First-principles data

| Formula | Functional | Hole barrier from the first layer into the second [eV] | Computed first layer's gap [eV] | Computed second layer's gap [eV] |
|---|---|---|---|---|
| GaSb/Hg0.4375Zn0.25Mg0.3125Se on GaSb(110) | HSE06 with spin–orbit coupling | 1.30 | 0.593 | 1.08 |